{"formula": "Cd2Si2Sb3I3", "sg": "Cm", "xc": "LDA", "calculated electronic band gap [eV]": 0.00}
{"formula": "hexagonal La2O3", "xc": "GW (G0W0@PBE)", "calculated electronic band gap [eV]": 5.47, "experiment": "band gap 5.7 eV"}
{"formula": "tetragonal Pb2BiNbO6", "sg": "P4/mmm", "xc": "r2SCAN", "E_form [eV/atom]": -1.57}
{"formula": "orthorhombic Rh4Ni4Zn5C4", "sg": "Cmmm", "xc": "PBE", "V/N [Å³/atom]": 11.4}
{"formula": "Sb2Te3", "case": "isolated sheet", "xc": "HSE06", "calculated electronic band gap [eV]": 0.99}
{"formula": "tetragonal SnCdO2", "sg": "P4mm", "xc": "HSE06@PBE", "calculated electronic band gap [eV]": 1.13}
{"formula": "tetragonal Ni2Co3Al3", "sg": "P4mm", "xc": "MACE-MPA-0 (machine-learned potential)", "remark": "without LO-TO splitting", "highest-frequency Γ mode without LO–TO splitting [cm^-1]": 360}
{"formula": "InScGaAlSe6", "sg": "R3", "xc": "SevenNet-0 (machine-learned potential)", "elastic modulus C44 [GPa]": 16.57, "Poisson's ratio (Voigt–Reuss–Hill average)": 0.382, "longitudinal wave velocity of the polycrystalline aggregate [km/s]": 4.163, "polycrystalline transverse sound velocity [km/s]": 1.817, "Debye temperature from elastic constants [K]": 213.0}